First-principles data

Calculations on a Si atom (in C3H9Si; bonded to 3 C, and to O of the surface) of reacted SiMe3Cl (split into C3H9Si (on O) and Cl (on Al)) on hydroxylated α-Al2O3(1-102), with 4.1 terminal OH and 4.1 bridging OH per nm² (coverage 0.82 per nm²) with HSE06 ΔSCF on r²SCAN+rVV10 geometries (remark: not checked against measurements; other products may be lower) yield a core-level Si 2p3/2 binding-energy shift (relative to Si bonded to 3 C and Cl in gaseous SiMe3Cl) of -0.60 eV.
Calculations on the gas-phase dissociation SbH2(NHtBu)⁻ → SbH2⁻ + NHtBu with ωB97M-V//ωB97X-D3(BJ) (remark: not checked against measurements; the ion is at best metastable) yield a dissociation energy at 0 K of 0.69 eV.
With transition-state theory with Eckart tunneling on PBE0-D3(BJ)//ωB97X-D3(BJ) (ωB97X-V for some structures), we obtain for the gas-phase ligand exchange ReCl5 + Zn(C2H5)2 → Re(C2H5)Cl4 + Zn(C2H5)Cl (remark: not checked against measurements; overstated, as the saddle lies below the reactants; strong spin-orbit coupling is left out) a log10 of the rate constant in cm³ molecule⁻¹ s⁻¹ (100 °C, high-pressure limit) of -13.1, a log10 of the rate constant in cm³ molecule⁻¹ s⁻¹ (200 °C, high-pressure limit) of -13.6, a log10 of the rate constant in cm³ molecule⁻¹ s⁻¹ (300 °C, high-pressure limit) of -13.9 and a log10 of the rate constant in cm³ molecule⁻¹ s⁻¹ (400 °C, high-pressure limit) of -14.1.
Calculations on the Hf–H complex (Hf_Ge–H_i) in α-quartz GeO2 (P3_121) (charge 0, spin 1/2, about C1 symmetry, nucleus: Hf with 4 O at 1.91 to 2.02 Å, part of the defect, 3.07 Å from the atom with the most spin) with DFT-HSE06 (remark: this charge is never the stable one; the isotropic part lacks core polarization) yield a principal ¹⁷⁷Hf hyperfine value (smallest in size) of 48.7 MHz, a principal ¹⁷⁷Hf hyperfine value (middle in size) of 49.5 MHz and a principal ¹⁷⁷Hf hyperfine value (largest in size) of 65.8 MHz.
With DFT (LDA), we obtain for a 6-layer stack of BN in Ab Bc Ab Ca Ab Bc stacking (atomic planes listed from the bottom, A/B/C for anions and a/b/c for cations) (remark: not checked against measurements) a spacing between the facing atomic planes of layers 1 and 2 (from the bottom) of 3.227 Å, a spacing between the facing atomic planes of layers 2 and 3 (from the bottom) of 3.232 Å, a spacing between the facing atomic planes of layers 3 and 4 (from the bottom) of 3.229 Å, a spacing between the facing atomic planes of layers 4 and 5 (from the bottom) of 3.229 Å and a spacing between the facing atomic planes of layers 5 and 6 (from the bottom) of 3.228 Å.
With r²SCAN+rVV10, we obtain for a surface O atom (bonded to Si, and to Ti of the adsorbate; 0.2 Å below the adsorbate-free surface's top heavy atom) beside the adsorbed product of the step O-Ti(C5Me5)(OMe)2* + O3 → O-Ti(OMe)2(C5Me5O3)* (earlier: Ti(C5Me5)(OMe)3 binds at O-H and loses OMe as MeOH) on α-cristobalite SiO2(101) slab with single (Q3) silanols at a coverage of 4.9 nm⁻² (adsorbed at a surface density of 0.61 × 10¹⁴ per cm²) (remark: the product may have lower forms) a bond length O-Si of 1.62 Å and a bond length O-Ti (to the adsorbate) of 1.82 Å.
Calculations on monoclinic (P21/c) ZrO2 with Sc on 12.5% of the cation sites and Mo on 6.25% of the cation sites (stress-free, one quasi-random Zr26Sc4Mo2O64 cell) with DFT-r2SCAN yield a mean static permittivity (at fixed strain) of 21.6, a lowest principal static permittivity (at fixed strain) of 17.1, a middle principal static permittivity (at fixed strain) of 22.5 and a highest principal static permittivity (at fixed strain) of 25.0.
Calculations on Mg on Hf's site next to Zr on Hf's site in monoclinic HfO2 (P21/c) (charge -1, spin 1/2, about C1 symmetry, nucleus: Hf with 7 O at 2.04 to 2.23 Å, 2.23 Å from the atom with the most spin) with PBEsol on HSE06 geometries (remark: this charge is never the stable one; the isotropic part lacks core polarization) yield an isotropic ¹⁷⁷Hf hyperfine coupling a of -13.1 MHz and an axial ¹⁷⁷Hf hyperfine coupling b (A∥ = a + 2b) of -0.45 MHz.